DFT results

With HSE06 on r2SCAN geometries, we obtain for an O atom (bonded to 1 Ga and 2 Zn; 2.76 Å from the defect) at interstitial H (charge -1; as a hydroxyl; nearest metals Zn at 2.5 Å, Ga at 2.7 Å, Zn at 2.7 Å, In at 2.8 Å and Zn at 2.8 Å) in glassy InGaZnO4 (remark: such values missed their lab check; a learned potential made the glass; metals trap two of the electrons, and in HSE06 such forms are almost never as stable as charge +1; includes a lasting rearrangement of the glass) a ¹⁷O quadrupole coupling C_Q (eQV_zz/h) of 6.09 MHz.